Simulation summary

Calculations on molybdenum on the zirconium site in monoclinic ZrO$_2$ [P2$_1$/c] (total spin moment of 2 μB in the 0 charge state and 3 μB in the -1 charge state) with HSE06 (remark: the host also self-traps holes; such barriers missed their lab check, and real ones can be far lower) yield an E$_b$ (Marcus), hole capture, q = -1 of 1.24 eV.
With binary-encounter-Bethe (BEB) theory on Hartree-Fock orbitals with an ωB97M-V threshold, we obtain for gaseous Rh(SiH3)(CO)4 (name: tetracarbonyl(silyl)rhodium) (remark: not checked against measurements; Hartree-Fock's electronic state may differ from DFT's) a σ$_{ion}$ (total, electron impact, 10 eV) of 0.260 Å², a σ$_{ion}$ (total, electron impact, 12 eV) of 0.896 Å², a σ$_{ion}$ (total, electron impact, 15 eV) of 2.33 Å², a σ$_{ion}$ (total, electron impact, 20 eV) of 5.19 Å², a σ$_{ion}$ (total, electron impact, 30 eV) of 11.2 Å² and a σ$_{ion}$ (total, electron impact, 50 eV) of 16.7 Å².
Calculations on an isolated K⁰–Os⁰ atom pair (energies in the center-of-mass system, collision at zero impact parameter, lowest state found) with scalar-relativistic LDA (remark: not checked against measurements; lacks spin-orbit coupling, which matters here) yield a minimum approach distance at an energy of 1 eV of 1.854 Å, a minimum approach distance at an energy of 3 eV of 1.726 Å, a minimum approach distance at an energy of 10 eV of 1.538 Å, a minimum approach distance at an energy of 30 eV of 1.326 Å and a minimum approach distance at an energy of 100 eV of 1.066 Å.
With ωB97M-V//ωB97X-D3(BJ), we obtain for the dissociation of ZrF$_2$(NH$_2$)⁻ into ZrF(NH$_2$) and F⁻ in the gas phase (remark: not checked against measurements; a ground state's spin is unsure) a dissociation energy (T = 0 K) of 4.32 eV.